Calculated properties

With Stillinger-Weber (force field), we obtain for Cd2ZnSe3 [I-4m2] (+3% biaxial strain in the (001) plane, other dimensions held) a strain energy E_s of 18.90 meV/atom and a mean in-plane stress (negative in compression) of 3.697 GPa. Calculations on trigonal MgZnSe2 [P3m1, No. 156] (ε_biax = -1.6% in the (0001) plane) with DFT (PBEsol) yield a strain energy E_s of 4.405 meV/atom. Calculations on rhombohedral scandium aluminate (ScAlO3) [R32, No. 155] (uniaxial strain ∥ [0001]: +2%) with DFT (PBEsol) yield a strain energy E_s of 3.060 meV/atom and a uniaxial stress (tension positive) of 5.179 GPa. With PET-MAD-S 1.6 (machine-learned potential), we obtain for rhombohedral Ge3Si3N8 [R3, No. 146] (ε_biax = +1.6% in the (0001) plane) a strain energy E_s of 9.241 meV/atom and a mean in-plane stress (negative in compression) of 8.639 GPa. With r²SCAN+D3(BJ), we obtain for BiSb3SeTe5 [Cm] (-2% biaxial strain in the (001) plane) a strain energy E_s of 6.614 meV/atom and a mean in-plane stress (negative in compression) of -1.666 GPa. Calculations on B20 CoSi [P213] (+2.4% biaxial strain in the (111) plane) with PET-OMat-S+D3(BJ) (machine-learned potential) yield a strain energy E_s of 16.44 meV/atom and a mean in-plane stress (negative in compression) of 10.04 GPa. With DFT (PBEsol), we obtain for trigonal titania (TiO2) [P3_221, No. 154] ((0001) biaxial strain, ε_∥ = +1.5%, ε_⊥ = 0) a strain energy E_s of 3.839 meV/atom and a mean in-plane stress (negative in compression) of 2.370 GPa. With DFT (PBE), we obtain for monoclinic Pb3ZrTi2O9 [Pm, No. 6] (ε_biax = +1.6% in the (010) plane) a strain energy E_s of 2.101 meV/atom and a mean in-plane stress (negative in compression) of 1.664 GPa. With PET-OMat-S (machine-learned potential), we obtain for BaSr2Ti2SnO9 [P3m1] (+1% biaxial strain in the (11-20) plane) a strain energy E_s of 2.090 meV/atom and a mean in-plane stress (negative in compression) of 2.441 GPa. Calculations on hexagonal WMoS2Te2 [P-6m2, No. 187] (uniaxial strain ∥ [0001]: +1%) with DFT-LDA yield a strain energy E_s of 0.264 meV/atom and a uniaxial stress (tension positive) of 0.506 GPa. Calculations on orthorhombic SiGe [Iba2, No. 45] (ε_biax = +3.6% in the (001) plane) with MACE-MPA-0 (machine-learned potential) yield a strain energy E_s of 20.70 meV/atom and a mean in-plane stress (negative in compression) of 4.415 GPa. With DFT-LDA, we obtain for triclinic K2Li8TaNbO10 [P1, No. 1] (ε_biax = -0.8% in the (010) plane) a strain energy E_s of 0.973 meV/atom and a mean in-plane stress (negative in compression) of -1.486 GPa. Calculations on delafossite copper indium oxide (ε_biax = -1% in the (0001) plane) with DFT (PBEsol) yield a strain energy E_s of 1.821 meV/atom and a mean in-plane stress (negative in compression) of -1.901 GPa. Calculations on SnSb2Se2Te2 [R-3m] (+1.6% biaxial strain in the (0001) plane) with PET-OMat-S (machine-learned potential) yield a strain energy E_s of 2.010 meV/atom and a mean in-plane stress (negative in compression) of 0.555 GPa. With SevenNet-l3i5+D3(BJ) (machine-learned potential), we obtain for CsRb5Au2Ge8 [Pmm2] (-2.4% biaxial strain in the (001) plane, other dimensions held) a strain energy E_s of 3.814 meV/atom and a mean in-plane stress (negative in compression) of -0.841 GPa. With DFT (PBE), we obtain for trigonal GaBiO4 [P3_121, No. 152] (ε_biax = -1.5% in the (0001) plane) a strain energy E_s of 1.242 meV/atom and a mean in-plane stress (negative in compression) of -0.523 GPa.